Q: What does r2SCAN meta-GGA give for a Li–Al defect pair (Li(i)–Al(Hf)) in baddeleyite-type HfO2 (ground-state configuration in each charge state) (remark: not checked against measurements)?
A: The E(+1/0) - E_VBM is 0.01 eV, the d(ET − EV)/dp, +1/0 level is -1 meV/GPa and the pressure coefficient of EC − ε(+1/0) is 6 meV/GPa.

Q: What does HSE06 hybrid DFT give for a Ni interstitial (Ni(i)) in 4H-SiC (total spin moment of 2 μB in the +2 charge state and 1 μB in the +1 charge state, with a metastable structure in the +1 charge state)?
A: The E(+2/+1) - E_VBM is 0.52 eV and the E_CBM - E(+2/+1) is 2.62 eV.

Q: What does r2SCAN meta-GGA give for an As-on-Si substitution (AsSi) in β-Si3N4 (total spin moment of 1 μB in the 0 charge state and 0 μB in the -1 charge state, with a metastable structure in the -1 charge state) (remark: one charge is never the lowest (negative U); this method missed its lab check)?
A: The E(0/-1) - E_VBM is 2.86 eV and the E_CBM - E(0/-1) is 2.13 eV.

Task: estimate the r²SCAN+rVV10 result for the cross-layer V_S–O_S complex in freestanding single-layer 2H-MoS2 (remark: such values missed their lab check).
Answer: E(+1/0) - E_VBM -0.13 eV, E_CBM - E(+1/0) 1.90 eV, CTL (+1/0) w.r.t. vacuum -6.29 eV, E(0/-1) - E_VBM 1.58 eV, E_CBM - E(0/-1) 0.19 eV and CTL (0/-1) w.r.t. vacuum -4.58 eV